Computed values

crystal & symmetry & case & method & remark & result & experimental value \\
\hline
Y3Sc2InN6 & P3m1 & - & PET-OMAD-S (machine-learned potential) & without LO-TO splitting & ω_max(Γ) 598 cm^-1 & - \\
SnTi3O8 & Cmmm & - & DFT (PBEsol) & without LO-TO splitting & ω_max(Γ) 776 cm^-1 & - \\
Sn2Ti2SSe7 & P3m1 & +0.8% uniaxial strain along [11-20] & rev-vdW-DF2 & - & volume per atom 23.9 Å3/atom & - \\
ordered ZrSi0.75Ge0.25 & P2/m & on the lattice of Ti4Si3Ge & DFT (PBE) & - & avg. NN distance rNN 2.623 angstrom; mean distance d_avg of the 12 nearest atoms from the Zr site 2.790 angstrom & - \\
InScO3 & Pm-3m & - & DFT (r2SCAN) & - & volume per atom 13.0 Å3/atom & - \\
Zn2PBr & R3m & +1% biaxial strain in the (0001) plane & PET-MAD-S 1.6+D3(BJ) (machine-learned potential) & without LO-TO splitting & ω_max(Γ) 374 cm^-1 & - \\
Eu2Cu3P2As2 & Ibam & - & PBE+U & - & maximum local spin moment 6.710 Bohr magnetons & - \\
HfNiSi4 & Amm2 & at 4 GPa & DFT (PBE) & - & N(E) within ~0.2 eV of EF 0.542 states/eV per atom & - \\
wurtzite GaAs & - & - & HSE06+D3(BJ) & - & calculated bandgap energy 1.01 eV & GaAs (phase not stated): band gap = 1.42 eV (298 K, direct, high purity) \\
B2 NiAl & Pm-3m & at 1.5 GPa & DFT (r2SCAN) & - & calculated bandgap energy 0.00 eV & NiAl (CsCl structure, Pm-3m) at ambient pressure: band gap = 0 eV (metallic, no gap) \\
B2NP & P-3m1 & at 2 GPa & rVV10 & - & N(E) within ~0.2 eV of EF 0.097 states/eV per atom & - \\
Li6O2ClBr & P4/mmm & +2.4% uniaxial strain along [001] & DFT (PBE) & - & volume per atom 12.3 Å3/atom & - \\